Q: What does HSE06 give for SrGeIrO6 in P312?
A: The theoretical E_g (direct) is 1.85 eV and the ρ is 6.18 g/cm^3.

Q: What does PBE give for the holmium sulfide Ho2S3 in Pnma (remark: 4f moments left out)?
A: The net spin moment is 0.00 μB per atom.

Task: estimate the PBE result for Sr2AlSbO6 in Fm-3m.
Answer: net spin moment 0.00 μB per atom

Q: What does PBE give for Sr5I2O12 in R-3 (nonmagnetic calculation)?
A: The heat of formation is -1.81 eV per atom.
Measurements on Sr5I2O12 (phase not stated) find a formation enthalpy of -950.1 kcal/mol (298 K).

Q: What does PBEsol give for TiTaRe in I4mm?
A: The mean atomic volume is 15.8 Å³/atom.

Task: estimate the r2SCAN+rVV10 result for MnFe2S4 in I-42m.
Answer: mean atomic volume 20.4 Å³/atom

Task: estimate the r2SCAN+D3 result for CuAuI2 in I-42d.
Answer: mean atomic volume 29.7 Å³/atom

Q: What does r2SCAN give for La12Mg3Ni2 in I4/mmm?
A: The mean atomic volume is 32.1 Å³/atom.

Q: What does r2SCAN give for NaAg2AlF6 in Fm-3m?
A: The mean atomic volume is 12.3 Å³/atom.

Task: estimate the r2SCANh result for ordered Mg0.5Zn0.5Se in I-42d.
Answer: theoretical E_g (direct) 3.17 eV, ρ 4.21 g/cm^3 and E_compound − E_competing phases 14 meV atom⁻¹

Task: estimate the r2SCAN result for the radium yttrium bismuth oxide Ra2YBiO6 in Fm-3m.
Answer: mean atomic volume 16.4 Å³/atom

Task: estimate the r2SCAN result for the praseodymium palladium titanium oxide Pr2PdTiO6 in P21/c (remark: 4f moments left out).
Answer: largest local moment 1.21 Bohr magnetons, μ_0M 0.00 T and ferromagnetic stabilization energy relative to the lowest competing magnetic order -37 meV per magnetic atom

Task: estimate the r2SCAN+U result for the titanium vanadium oxide TiVO4 in Cmmm.
Answer: ρ 4.45 g/cm^3 and E_compound − E_competing phases 20 meV atom⁻¹

Task: estimate the HSE06 result for intermetallic TaNiAl in F-43m.
Answer: theoretical energy band gap 0.21 eV

Q: What does PBE give for MnCo2 in Fd-3m?
A: The largest local moment is 3.48 Bohr magnetons, the μ_0M is 2.17 T, the magnitude of the spin polarisation P at the Fermi energy is 73 % and the ferromagnetic stabilization energy relative to the lowest competing magnetic order is 37 meV per magnetic atom.

Q: What does PBE give for Ca2BaI3Br3 in P21/m?
A: The heat of formation is -1.89 eV per atom.